## tetragonal La₂Pd₄GaGe₃(112) slab in #115
r2SCAN results
remark: on (112), with the saddle 0.51 eV below the gas
r2SCAN E_act for surface dissociation of H₂S (gas-phase initial state): 0.00 eV

## hexagonal TmNi₃Ga₂(303̄1) slab in #191
r2SCAN results
remark: on (30−31), with the saddle 0.87 eV below the gas
r2SCAN E_act for surface dissociation of H₂S (gas-phase initial state): 0.00 eV

## Pd5AlGe in P4/mmm, (101) surface
r2SCAN results
remark: on (101), with the saddle 0.56 eV below the gas
r2SCAN E_act for surface dissociation of H₂S (gas-phase initial state): 0.00 eV

## La2Pt4AlSi3 in P-4m2, (100) surface
r2SCAN results
remark: on the LaPt2AlSi side of (100), with the saddle 0.58 eV below the gas
r2SCAN E_act for surface dissociation of H₂S (gas-phase initial state): 0.00 eV

## monoclinic Ni₃ZnB₂(001) slab in #12
r2SCAN results
remark: on (001), with the saddle 0.26 eV below the gas
r2SCAN E_act for surface dissociation of H₂S (gas-phase initial state): 0.00 eV

## SrPd2Bi2 in P21/m, (100) surface
r2SCAN results
remark: on (100), with the saddle 0.68 eV below the gas
r2SCAN E_act for surface dissociation of H₂S (gas-phase initial state): 0.00 eV

## orthorhombic GdNiZn(210) slab in #62
the study of a molecule's splitting in DFT (r²SCAN, on a path from the gas that only a learned potential relaxed) results
remark: on (210)
r2SCAN E_act for surface dissociation of H₂S (gas-phase initial state): 0.00 eV